AlN(0001), with NH2 on three in four of the top Al atoms and NH3 on the rest, HfI4 adsorbed, 1.00 nm² cell
functional: r2SCAN+rVV10
remark: the polar slab has an unscreened field
d(Hf_ads–N_surf), shortest: 2.24 angstrom
adsorption-induced elongation of the molecule's longest-stretched Hf-I bond: 13 %
adsorbate net charge from Bader analysis: -0.09 e